First-principles data

* CuAu-I ordered InGaAs2 in P-4m2, Si on In's site next to Zn on Ga's site, In and Ga in alternate (001) planes (the real alloy is mostly random), charge 0, atom: Zn with 4 As at 2.46 to 2.54 Å, part of the defect: PBEsol ΔSCF on r2SCAN geometries (remark: such values missed their lab check, which had only other elements; one k-point can split like atoms by about 0.3 eV) core-level Zn 2p binding-energy shift (relative to Zn on Ga's site at charge -1) 0.25 eV
* amorphous gallium zinc oxide with an atomic Ga:Zn ratio of 1:2, Zn atom (neighbours O at 1.95, 2.00, 2.05, 2.13 and 2.26 Å; nearest metal Zn at 2.95 Å), sample 4, generated by quenching, no defect introduced: r2SCAN ΔSCF (remark: not checked against measurements; a learned potential made the glass) core-level Zn 2p binding-energy shift (relative to its element's mean in the defect-free film) -0.14 eV